Computed values

## Ge$_4$Te$_3$Se (space group No. 160)
r2SCAN+rVV10 results
highest phonon frequency: 200 cm-1
highest longitudinal phonon frequency at gamma: 184 cm-1
mean phonon frequency: 108 cm-1
Debye temperature of the mean phonon frequency: 207 K
widest phonon gap: 0 cm-1
zero point energy: 20.1 meV/atom

## yavapaiite-type BaHfP$_2$O$_8$, conduction electrons
HSE06 + SOC results
Seebeck coefficient at 600 K (doping 1e+18 per cm³): -674 μV/K
Seebeck coefficient at 600 K (doping 1e+19 per cm³): -476 μV/K
Seebeck coefficient at 600 K (doping 1e+20 per cm³): -286 μV/K
Seebeck coefficient at 600 K (doping 1e+21 per cm³): -119 μV/K

## RhSbSe$_4$ (space group No. 12), 600 K
r2SCAN+rVV10 results
frequency below which heat is carried in 100 nm grains (50%): 68 cm-1
frequency below which heat is carried in 100 nm grains (90%): 120 cm-1

## TaSe$_3$ (space group No. 11), 300 K
r2SCAN+rVV10 results
frequency below which heat is carried in 100 nm grains (50%): 57 cm-1
frequency below which heat is carried in 100 nm grains (90%): 153 cm-1